Compound	Space group	Case	Functional	Remark	Result
LiAl	Fd-3m	vacancy–carbon defect pair (Vac_{Li}–C_{i}), in a hole beside the vacant site	r2SCAN meta-GGA	not checked against measurements; may depend on the cell's size	formation energy relative to that of another arrangement of the same pair -0.23 eV
Al3Y	P6_3/mmc	vacancy–nitrogen defect pair (Vac_{Y}–N_{i}), in a hole beside the vacant site	DFT (PBEsol)	not checked against measurements	formation energy relative to that of another arrangement of the same pair -0.34 eV; relative formation energy of N (most stable site = 0) under extreme Al-rich conditions, at which a native defect forms at no energy cost 0.50 eV; relative formation energy of N (most stable site = 0) under extreme Y-rich conditions, at which a native defect forms at no energy cost 3.55 eV; defect formation energy relative to the lowest-energy N site, with chemical potentials halfway between their extremes 2.03 eV
ZrAl	Cmcm	vacancy–nitrogen defect pair (Vac_{Zr}–N_{i}), in a hole beside the vacant site	DFT (PBEsol)	not checked against measurements	formation energy relative to that of another arrangement of the same pair -0.58 eV; relative formation energy of N (most stable site = 0) under extreme Zr-rich conditions, at which a native defect forms at no energy cost 3.24 eV; relative formation energy of N (most stable site = 0) under extreme Al-rich conditions, at which a native defect forms at no energy cost 2.10 eV; defect formation energy relative to the lowest-energy N site, with chemical potentials halfway between their extremes 2.67 eV